Formula & Space group & System & Functional & Remark & Result \\
\hline
PdNiSi$_2$ & Pmn2$_1$ & -2.4% [010] uniaxial strain & DFT-PBEsol & doubtful: the k-mesh, or the interpolation on it, may be too coarse & DOS within ~0.2 eV of E$_F$ 0.246 states/eV per atom \\
hcp Zn & P6$_3$/mmc & +2.25% biaxial strain in (11-20), no Poisson relaxation & DFT-PBEsol & - & DOS within ~0.2 eV of E$_F$ 0.199 states/eV per atom; average Fermi velocity 13.69 10⁵ m/s; E$_{strain}$ 7.758 meV atom⁻¹; mean biaxial stress (tension positive) 4.354 GPa \\
BiSbTe$_4$ & P-6m2 & - & DFT-PBE & - & DOS within ~0.2 eV of E$_F$ 0.688 states/eV per atom \\
ZnCdO$_2$ & P4/mmm & +3.6% biaxial strain in (100), no Poisson relaxation & DFT (LDA) & - & DOS within ~0.2 eV of E$_F$ 0.117 states/eV per atom; E$_{strain}$ 33.48 meV atom⁻¹; mean biaxial stress (tension positive) 12.30 GPa \\
TiSnTe$_4$ & P2/m & - & vdW-DF-cx & - & DOS within ~0.2 eV of E$_F$ 0.526 states/eV per atom \\
cubic perovskite PbGeO$_3$ & - & - & DFT-PBE & doubtful & DOS within ~0.2 eV of E$_F$ 0.079 states/eV per atom \\
Ni5Cd4Ga & P4/m & - & DFT-r2SCAN & - & DOS within ~0.2 eV of E$_F$ 0.523 states/eV per atom \\
CoCuAl & F-43m & - & PW91 & - & DOS within ~0.2 eV of E$_F$ 1.100 states/eV per atom; average Fermi velocity 2.495 10⁵ m/s; near-E$_F$ spin polarization -49.76 %; highest spin magnetic moment among all atomic sites 0.881 Bohr magnetons \\
ZrTiSi$_2$ & P2$_1$/m & (001) plane strained biaxially by +1.6% & vdW-DF-C09 & - & DOS within ~0.2 eV of E$_F$ 0.303 states/eV per atom \\
MnSi & Pm-3m & - & DFT (LDA) & - & DOS within ~0.2 eV of E$_F$ 0.951 states/eV per atom; average Fermi velocity 4.072 10⁵ m/s \\
VSnS$_4$ & - & two-dimensional crystal, in the unit cell of VSnSe$_4$ & vdW-DF-cx & - & DOS within ~0.2 eV of E$_F$ 0.470 states/eV per atom \\
TaTi$_2$C$_2$N & P-3m1 & - & TPSS & - & DOS within ~0.2 eV of E$_F$ 0.348 states/eV per atom \\
TiNbCN & P4/mmm & - & rev-vdW-DF2 & - & DOS within ~0.2 eV of E$_F$ 0.377 states/eV per atom; average Fermi velocity 7.318 10⁵ m/s \\
InB3N3P & P3m1 & - & PBE+D3(BJ) & - & DOS within ~0.2 eV of E$_F$ 0.405 states/eV per atom \\
WSiC2 & P3m1 & - & LAK & - & DOS within ~0.2 eV of E$_F$ 0.354 states/eV per atom \\
InGaAs2 & R-3m & +0.8% biaxial strain in the (0001) plane & DFT-PBE & - & DOS within ~0.2 eV of E$_F$ 0.568 states/eV per atom; average Fermi velocity 7.531 10⁵ m/s; E$_{strain}$ 0.348 meV atom⁻¹; mean biaxial stress (tension positive) 0.519 GPa \\